DFT results

Crystal, Space group, Case, Theory, Remark, Result
hexagonal Zr5Sn3Si, No. 193, -, r²SCAN, -, exothermicity of the H2 uptake reaction 0.68 eV per molecule; H2 uptake by weight in the first reaction step 0.60 %
orthorhombic rhodium vanadate, No. 35, species: H2, r²SCAN, -, exothermicity of the H2 uptake reaction 2.06 eV per molecule; H2 uptake by weight in the first reaction step 0.42 %
monoclinic Pb2HgWO6, No. 5, species: H2, r²SCAN, -, exothermicity of the H2 uptake reaction 2.32 eV per molecule; H2 uptake by weight in the first reaction step 0.23 %
monoclinic EuBiO4, No. 13, "species: H2, start: crystal", r2SCAN+rVV10, the crystal is unstable, exothermicity of the H2 uptake reaction 3.13 eV per molecule
hexagonal Zr6NiSb2, No. 189, -, r²SCAN, -, exothermicity of the H2 uptake reaction 1.56 eV per molecule; H2 uptake by weight in the first reaction step 0.55 %